Computed values

DLPNO-CCSD(T)/CBS//B3LYP-D4 plus ωB97M-V/SMD solvation run on aqueous cleavage of the Si-Si bond of Si(OH)3-SiH2CH3 (a cluster model of carbon-doped silicon) by OH⁻, extra explicit waters: 3, etchant: 1 M, mechanism: associative (remark: this method missed its lab check; the change with temperature is unreliable; B3LYP-D4 and ωB97M-V disagree, so the saddle may be misplaced) finished: log10 of the Eyring rate per bond in s⁻¹ (80 °C, 1 mol/L of etchant) = 4.8
DLPNO-CCSD(T)/CBS//B3LYP-D4 plus ωB97M-V/SMD solvation run on neutral hydrolysis of the Si–C bond of the SiC or SiCO model cluster Si(OH)3-CH2SiH3 in water, no further explicit waters, etchant at 1 mol/L, direct path with no adduct (remark: this method missed its lab check; the change with temperature is unreliable) finished: log10 of the Eyring rate per bond in s⁻¹ (80 °C, in pure water) = -19.7, log10 of the Eyring rate per bond in s⁻¹ (160 °C, in pure water) = -14.6
ωB97M-V/C-PCM//B3LYP-D4 run on Ge–O bond rupture in GeH3-OH on reaction with HF in aqueous medium, extra explicit waters: 3, etchant: 1 M, mechanism: associative (remark: this method missed its lab check; the change with temperature is unreliable) finished: log10 of the Eyring rate per bond in s⁻¹ (80 °C, 1 mol/L of etchant) = 1.3
ωB97M-V/C-PCM//B3LYP-D4 run on rupture of the Si–O linkage in an anionic cluster model of borosilicate glass, SiF3-OB(OH)3⁻, by H3PO4 with water as solvent, extra explicit waters: 3, etchant: 1 M, mechanism: associative (remark: this method missed its lab check; the change with temperature is unreliable) finished: log10 of the Eyring rate per bond in s⁻¹ (80 °C, 1 mol/L of etchant) = 6.8, log10 of the Eyring rate per bond in s⁻¹ (160 °C, 1 mol/L of etchant) = 5.7
PBE0-D3(BJ)/SMD//B3LYP-D4 run on wet-chemical oxidation of the Ge-H bond in Ge(GeH3)2F-H (cluster model for Ge) with an aqueous H2O2 solution, 3 extra explicit H2O, [etchant] = 1 M, multistep oxidation pathway (remark: this method missed its lab check; the change with temperature is unreliable; ωB97M-V's barriers for Ge and SiGe are far above those from measured etch rates) finished: log10 of the Eyring rate per bond in s⁻¹ (80 °C, 1 mol/L of etchant) = -8.2
r2SCAN-D4/SMD//B3LYP-D4 run on Ge–O bond cleavage in GeCl(OH)2-OGeH3 (a cluster model of GeO2) by H2O2 in aqueous solution with the reagent's O–O bond left intact, extra explicit waters: 3, etchant: 1 M, mechanism: associative (remark: this method missed its lab check; the change with temperature is unreliable) finished: log10 of the Eyring rate per bond in s⁻¹ (80 °C, 1 mol/L of etchant) = 5.0
ωB97M-V/C-PCM//B3LYP-D4 run on aqueous HF + H3O⁺ etch step on an oxidized Zr nitride surface (cluster Zr(OH)3-NHZr(OH)3, Zr-N bond broken), route starting with metal binding of the new group, in 1 M pre-associated etchant with 3 extra explicit solvent waters (remark: this method missed its lab check; the change with temperature is unreliable; rough, as its top isn't a saddle; the metal has fewer neighbors than in many solids, so may react far more easily than its film; the metal may hold too few waters; ωB97M-V's barriers on metals are below measured ones; forms with a further bridge, which can be much lower, were left out) finished: log10 of the Eyring rate per bond in s⁻¹ (80 °C, 1 mol/L of preassociated etchant) = 2.9
LC-ωPBE-D3(BJ)/SMD//B3LYP-D4 run on Si-Ge bond oxidation by CH3CO3H(aq) (SiGe under native oxide, cluster model Si(OSiH3)2(GeH3)-GeH3), 3 extra explicit H2O, [etchant] = 1 M, multistep oxidation pathway (remark: this method missed its lab check; the change with temperature is unreliable; ωB97M-V's barriers for Ge and SiGe are far above those from measured etch rates) finished: log10 of the Eyring rate per bond in s⁻¹ (80 °C, 1 mol/L of etchant) = -2.9